First-principles data

With r2SCAN+U, we obtain for BaCo2Si2O7 (space group C2/c) a barium phonon band centre of 92 cm-1, a cobalt phonon band centre of 205 cm-1, a silicon phonon band centre of 583 cm-1 and an oxygen phonon band centre of 480 cm-1. With HSE06+SOC, we obtain for holes in Sr4PtTi3O12 (space group P4/m) a Seebeck coefficient (1e+18 cm⁻³ doping, 900 K) of 743 μV/K, a Seebeck coefficient (1e+19 cm⁻³ doping, 900 K) of 544 μV/K, a Seebeck coefficient (1e+20 cm⁻³ doping, 900 K) of 346 μV/K and a Seebeck coefficient (1e+21 cm⁻³ doping, 900 K) of 144 μV/K. Calculations on KCu2NbSe4 (space group Ama2) with r2SCAN and r2SCAN+rVV10 yield an ε∞ of 5.93, an ε_ion of 4.33, a refractive index n of 2.44, an optical anisotropy Δn of 0.218, a reflectivity below the band gap of 0.175 and an electronic contribution to the polarizability of 30.0 Å³ per formula unit. Calculations on ZnFeSn2O6 (space group P1) with r2SCAN+U (remark: without LO-TO splitting) yield a maximum zone-center phonon frequency (no LO-TO splitting) of 634 cm-1.